Computed values

Within HSE06 ΔSCF, an O atom (bonded to 2 Al at 1.71 to 2.11 Å and 1 Ga at 1.85 Å; 1.5 Å from the defect's centre; 0.9 Å into the amorphous Al2O3 from the interface) at an O vacancy (charge +2; at the interface) in a stack of Al₂O₃/In₀.₅Ga₀.₅As(001) with the substrate ending in a cation plane (remark: atoms' shifts narrowly missed their lab check; one small model of the interface; the alloy is an ordered stand-in) is found to have a core-level O 1s binding-energy shift (relative to the mean line inside the amorphous Al2O3 without the defect) of -0.49 eV.
Within LAK ΔSCF on r2SCAN geometries, an O atom (neighbours Zn at 1.94 Å (which has 5 O), Ga at 1.96 Å (3 O), Zn at 2.02 Å (4 O), Zn at 2.13 Å (4 O); 2.02 Å from the defect) at an O vacancy holding one H (charge -1; as H on metal; the missing O was bonded to 1 Ga and 2 Zn; nearest metals Zn at 1.3 Å, Zn at 2.0 Å, Ga at 2.7 Å, Ga at 3.2 Å and Ga at 3.4 Å) in amorphous Ga-Zn oxide (Ga:Zn = 1:2) (remark: not checked against measurements; a learned potential made the glass; metals trap two of the electrons, and in HSE06 such forms are almost never as stable as charge +1; without the cell's charged background, about 0.2 eV higher per unit of positive charge) is found to have a core-level O 1s binding-energy shift (relative to its element's mean in the defect-free film) of -0.61 eV.
An O atom (bonded to 3 Cu of the surface; one of 2 alike) of the adsorbed product of the step O2 → O* + O* (O2 dissociates at its O-O bond) on bare Cu(111) slab (adsorbate coverage of 1.14 per nm²) was studied in r2SCAN ΔSCF on r2SCAN+rVV10 geometries (remark: not checked against measurements; the product may have lower forms), where its core-level O 1s binding-energy shift (relative to O bonded to 2 H in gaseous H2O, after adding the adsorbate-free surface's work function) equals -6.06 eV, its initial-state part of the O 1s shift (relative to O bonded to 2 H in gaseous H2O, after adding the adsorbate-free surface's work function) equals 0.25 eV and its final-state (screening) part of the O 1s shift (relative to O bonded to 2 H in gaseous H2O, after adding the adsorbate-free surface's work function) equals -6.31 eV.
An O atom (bonded to 1 Al at 1.84 Å and 2 Ga at 1.84 to 1.94 Å; 0.5 Å into the amorphous Al2O3 from the interface) in a stack of amorphous Al₂O₃/amorphous InGa₃Zn₂O₈ heterostructure was studied in PBEsol ΔSCF on HSE06 geometries (remark: atoms' shifts narrowly missed their lab check; one small model of the interface), where its core-level O 1s binding-energy shift (relative to the mean line inside the amorphous Al2O3) equals 0.03 eV, its initial-state part of the O 1s shift (relative to the mean line inside the amorphous Al2O3) equals 0.65 eV and its final-state (screening) part of the O 1s shift (relative to the mean line inside the amorphous Al2O3) equals -0.62 eV.
An O atom (neighbours Ga at 1.87 Å (which has 4 O), In at 2.18 Å (5 O), In at 2.26 Å (3 O), In at 2.34 Å (6 O); 2.45 Å from the defect) at an O vacancy (charge 0; the missing O was bonded to 2 In and 1 Ga; nearest metals In at 1.4 Å, Ga at 1.8 Å, In at 2.9 Å, In at 3.3 Å and Zn at 3.5 Å) in amorphous In-Ga-Zn-O (In:Ga:Zn = 3:1:1) was studied in r2SCAN ΔSCF (remark: not checked against measurements; a learned potential made the glass; includes a lasting rearrangement of the glass), where its core-level O 1s binding-energy shift (relative to its element's mean in the defect-free film) equals 0.61 eV.
Within r2SCAN ΔSCF, the tungsten–scandium complex (WHf–ScHf) in monoclinic HfO₂ (space group P2₁/c) (charge +1, atom: O with 1 W at 1.86 Å, 1 Hf at 2.18 Å and 1 Sc at 2.30 Å, 1.9 Å from the defect) (remark: such values missed their lab check) is found to have a core-level O 1s binding-energy shift (relative to the same site in the perfect crystal) of 0.82 eV, a core-level O 1s binding-energy shift (relative to the mean over O's sites in the perfect crystal) of 0.58 eV, an initial-state part of the O 1s shift (relative to the same site in the perfect crystal) of 1.26 eV and a final-state (screening) part of the O 1s shift (relative to the same site in the perfect crystal) of -0.44 eV.
An O atom (of a hydroxyl; neighbours In at 2.21 Å (which has 6 O), In at 2.22 Å (6 O), Ga at 2.23 Å (5 O); H at 0.965 Å; 0.96 Å from the defect) at interstitial H (charge +1; as a hydroxyl; nearest metals Ga at 2.6 Å, In at 2.7 Å, In at 2.7 Å, Ga at 3.0 Å and Zn at 3.4 Å) in am-InGaZnO₄ was studied in HSE06 ΔSCF on r2SCAN geometries (remark: a learned potential made the glass; includes a lasting rearrangement of the glass; without the cell's charged background, about 0.2 eV higher per unit of positive charge), where its core-level O 1s binding-energy shift (relative to its element's mean in the defect-free film) equals 1.09 eV.
Within r2SCAN ΔSCF on HSE06 geometries, an O atom (bonded to 1 C at 1.41 Å and 1 Si at 1.64 Å with an angle of 133°; bonded to the added C; 0.3 Å into the amorphous SiO2 from the interface) at C on Si's site (charge 0; 0.9 Å into the 4H-SiC from the interface) in a stack of nitrided SiO₂/4H-SiC(112̄0) (remark: atoms' shifts narrowly missed their lab check; one small model of the interface) is found to have a core-level O 1s binding-energy shift (relative to the mean line inside the amorphous SiO2 without the defect) of -0.39 eV.
Within HSE06 ΔSCF on r2SCAN geometries, an O atom (neighbours Zn at 1.96 Å (which has 4 O), In at 2.06 Å (5 O), In at 2.10 Å (5 O); 2.63 Å from the defect) at an O vacancy (charge 0; the missing O was bonded to 2 Ga and 1 Zn; nearest metals Ga at 1.5 Å, Zn at 1.8 Å, In at 2.5 Å, Ga at 3.0 Å and Zn at 3.2 Å) in amorphous In-Ga-Zn-O (In:Ga:Zn = 2:3:1) (remark: not checked against measurements; a learned potential made the glass) is found to have a core-level O 1s binding-energy shift (relative to its element's mean in the defect-free film) of -1.03 eV.
An O atom (neighbours Ga at 1.81 Å (which has 4 O), Zn at 1.92 Å (4 O), Ga at 1.95 Å (5 O)) in amorphous Ga-Zn mixed oxide with a molar Ga-to-Zn ratio of 1:1 (non-defective cell, melt-quench realization 4) was studied in r2SCAN ΔSCF (remark: not checked against measurements; a learned potential made the glass), where its core-level O 1s binding-energy shift (relative to its element's mean in the defect-free film) equals -0.02 eV.
An O atom (of a hydroxyl; neighbours Zn at 2.01 Å (which has 5 O), Zn at 2.01 Å (4 O), Zn at 2.02 Å (4 O); H at 0.971 Å; 0.97 Å from the defect) at interstitial H (charge +1; as a hydroxyl; nearest metals Zn at 2.2 Å, Zn at 2.4 Å, Zn at 2.4 Å, Zn at 2.5 Å and Zn at 3.2 Å) in amorphous In-Ga-Zn-O (In:Ga:Zn = 2:1:3) was studied in r2SCAN ΔSCF (remark: a learned potential made the glass; includes a lasting rearrangement of the glass; without the cell's charged background, about 0.2 eV higher per unit of positive charge), where its core-level O 1s binding-energy shift (relative to its element's mean in the defect-free film) equals 1.41 eV.
Within r2SCAN ΔSCF on r2SCAN+rVV10 geometries, an O atom (in ClMoO2; bonded to Mo, and to Ga of the surface) of reacted MoO2Cl2 (split into ClMoO2 (on Ga and O) and Cl (on Ga)) on bare (010) face of beta-Ga₂O₃ (adsorbate coverage of 0.73 per nm²) (remark: not checked against measurements; the surface is metastable, as it has a lower form; other products may be lower) is found to have a core-level O 1s binding-energy shift (relative to O bonded to Mo in gaseous MoO2Cl2) of -1.40 eV, an initial-state part of the O 1s shift (relative to O bonded to Mo in gaseous MoO2Cl2) of -0.12 eV and a final-state (screening) part of the O 1s shift (relative to O bonded to Mo in gaseous MoO2Cl2) of -1.28 eV.
Within HSE06 ΔSCF on r2SCAN geometries, the hydrogen–calcium complex (Hᵢ–Ca_Al) in alpha-Al₂O₃ (charge 0, atom: O with 3 Al at 1.79 to 1.91 Å and 1 Ca at 2.07 Å, 2.1 Å from the defect) (remark: such values missed their lab check) is found to have a core-level O 1s binding-energy shift (relative to the perfect crystal) of -0.73 eV.
Within RPBE ΔSCF on r2SCAN+rVV10 geometries, an O atom (bonded to C, and to 3 Ta of the surface) of intact adsorbed acetic acid on bare Ta(110) (coverage 0.81 per nm²) (remark: not checked against measurements; at best metastable, as a reacted form is lower) is found to have a core-level O 1s binding-energy shift (relative to O bonded to C in gaseous AcOH, after adding the adsorbate-free surface's work function) of -1.28 eV.
Within HSE06 ΔSCF, an O atom (bonded to 1 N at 1.54 Å and 2 Al at 1.77 to 1.84 Å; bonded to the added N; 5.1 Å into the amorphous Al2O3 from the interface) at an O vacancy with added N (charge +1; 5.3 Å into the amorphous Al2O3 from the interface) in a stack of amorphous Al₂O₃/amorphous InGaZn₄O₇ heterostructure (remark: atoms' shifts narrowly missed their lab check; one small model of the interface) is found to have a core-level O 1s binding-energy shift (relative to the mean line inside the amorphous Al2O3 without the defect) of 1.96 eV.
An O atom (bonded to 1 Si at 1.60 Å and 1 Ti at 1.85 Å with an angle of 140°; bonded to the added Ti; 3.4 Å into the amorphous SiO2 from the electrode's outer plane) at Ti on Si's site (2.6 Å into the amorphous SiO2 from the electrode's outer plane) in a stack of amorphous SiO2 between Ru(0001) electrodes with 1.1 more O per nm² was studied in PBEsol ΔSCF on r2SCAN geometries (remark: atoms' shifts narrowly missed their lab check; one small model of the interface; the shift's zero is unsure by a few tenths of an eV), where its core-level O 1s binding-energy shift (relative to the mean line 3 to 5.5 Å from the metal in the amorphous SiO2 without the defect) equals -1.39 eV, its initial-state part of the O 1s shift (relative to the mean line 3 to 5.5 Å from the metal in the amorphous SiO2 without the defect) equals -0.58 eV and its final-state (screening) part of the O 1s shift (relative to the mean line 3 to 5.5 Å from the metal in the amorphous SiO2 without the defect) equals -0.81 eV.
An O atom (bonded to 2 Al at 1.84 to 1.88 Å and 2 W at 2.14 to 2.23 Å; 2.8 Å from the defect's centre; 1.7 Å into the amorphous Al2O3 from the electrode's outer plane) at H on O's site (1.5 Å into the amorphous Al2O3 from the electrode's outer plane) in a stack of W(110)/amorphous Al₂O₃/W(110) with an excess of 6.2 O atoms nm⁻² was studied in r2SCAN ΔSCF (remark: atoms' shifts narrowly missed their lab check; one small model of the interface; the stack has a lower, rebuilt form; includes a wider rearrangement of the stack; atoms move off their sites), where its core-level O 1s binding-energy shift (relative to the same atom without the defect) equals 0.74 eV.
Hf on La's site next to interstitial H in hexagonal La2O3 (space group P-3m1) (charge 0, on the O site with 4 La at 2.37 to 2.45 Å, atom: O with 4 La at 2.31 to 2.59 Å and 3 O at 2.86 to 2.87 Å, part of the defect) was studied in r2SCAN ΔSCF (remark: such values missed their lab check), where its core-level O 1s binding-energy shift (relative to the mean over O's sites in the perfect crystal) equals -0.17 eV, its initial-state part of the O 1s shift (relative to the mean over O's sites in the perfect crystal) equals -0.32 eV and its final-state (screening) part of the O 1s shift (relative to the mean over O's sites in the perfect crystal) equals 0.15 eV.
Within HSE06 ΔSCF on r2SCAN geometries, a random atom in amorphous In-Ga-Zn oxide (In:Ga:Zn = 1:3:2) (defect-free) (remark: not checked against measurements; a learned potential made the glass) is found to have a core-level O 1s binding-energy shift (relative to its element's mean in the defect-free film, mean over 64 sites) of 0.00 eV, a core-level O 1s binding-energy shift (relative to its element's mean in the defect-free film, lowest of 64 sites) of -0.88 eV, a core-level O 1s binding-energy shift (relative to its element's mean in the defect-free film, highest of 64 sites) of 0.97 eV, a scatter (1σ) of the core-level O 1s binding-energy shift (over 64 sites) of 0.41 eV, a core-level O 1s binding-energy shift (relative to its element's mean in the defect-free film, mean over the 17 sites where it's bonded to 2 Ga and 1 Zn) of 0.19 eV and a core-level O 1s binding-energy shift (relative to its element's mean in the defect-free film, mean over the 7 sites where it's bonded to 3 Ga) of 0.45 eV.
Within PBEsol ΔSCF on HSE06 geometries, an O atom (bonded to 3 Al at 1.81 to 1.95 Å; 2.6 Å from the defect's centre; 3.1 Å into the amorphous Al2O3 from the interface at the Ga face (0001) of GaN) at an O vacancy (charge 0; 1.1 Å into the amorphous Al2O3 from the interface at the Ga face (0001) of GaN) in a stack of Al2O3 on GaN(0001) (remark: atoms' shifts narrowly missed their lab check; one small model of the interface; the glass has partly ordered) is found to have a core-level O 1s binding-energy shift (relative to the same atom without the defect) of 0.09 eV, an initial-state part of the O 1s shift (relative to the same atom without the defect) of 0.26 eV and a final-state (screening) part of the O 1s shift (relative to the same atom without the defect) of -0.17 eV.
Within HSE06 ΔSCF on r2SCAN geometries, O on C's site next to Sc on Si's site in 4H-SiC (space group P63mc) (4H polytype, charge -1, on the C site with 4 Si at 1.88 to 1.90 Å and the Si site with 4 C at 1.88 to 1.89 Å, atom: O with 2 Si at 1.67 to 1.68 Å and 1 Sc at 2.11 Å, part of the defect) (remark: such values missed their lab check) is found to have a core-level O 1s binding-energy shift (relative to O on C's site at charge +2) of -2.84 eV.
An O atom (bonded to 1 H at 0.97 Å, 1 Si at 1.68 Å and 1 Al at 2.01 Å; bonded to the added H; 0.5 Å into the amorphous SiO2 from the interface) at an O vacancy with added 2 H (charge +4; 1.4 Å into the amorphous Al2O3 from the interface) in a stack of amorphous Al2O3 on amorphous SiO2 was studied in PBEsol ΔSCF on HSE06 geometries (remark: atoms' shifts narrowly missed their lab check; one small model of the interface; includes a wider rearrangement of the stack; an unsure alignment; the passivant doesn't stay bonded at the defect), where its core-level O 1s binding-energy shift (relative to the same atom without the defect) equals 3.60 eV, its initial-state part of the O 1s shift (relative to the same atom without the defect) equals 3.16 eV and its final-state (screening) part of the O 1s shift (relative to the same atom without the defect) equals 0.44 eV.
An O atom (of a hydroxyl; neighbours Zn at 1.93 Å (which has 4 O), Zn at 2.19 Å (5 O), In at 2.44 Å (6 O); H at 0.986 Å; 0.99 Å from the defect) at interstitial H (charge -1; as a hydroxyl; nearest metals Zn at 2.5 Å, Zn at 2.6 Å, In at 2.7 Å, In at 2.8 Å and In at 2.9 Å) in amorphous In-Zn oxide (In:Zn = 2:1) was studied in r2SCAN ΔSCF (remark: a learned potential made the glass; metals trap two of the electrons, and in HSE06 such forms are almost never as stable as charge +1; includes a lasting rearrangement of the glass; without the cell's charged background, about 0.2 eV higher per unit of positive charge), where its core-level O 1s binding-energy shift (relative to its element's mean in the defect-free film) equals 0.55 eV.
Within HSE06 ΔSCF on r2SCAN geometries, an O atom (neighbours Ga at 1.84 Å (which has 4 O), Zn at 1.98 Å (4 O), Zn at 2.06 Å (4 O), Zn at 2.09 Å (4 O); 3.83 Å from the defect) at interstitial H (charge -1; as H on metal; nearest metals Zn at 1.6 Å, Zn at 1.7 Å, Ga at 3.3 Å, Zn at 3.4 Å and Zn at 3.5 Å) in amorphous Ga-Zn mixed oxide with a molar Ga-to-Zn ratio of 1:5 (remark: not checked against measurements; a learned potential made the glass; usually not the lowest form at this charge; includes a lasting rearrangement of the glass; without the cell's charged background, about 0.2 eV higher per unit of positive charge) is found to have a core-level O 1s binding-energy shift (relative to its element's mean in the defect-free film) of 0.46 eV.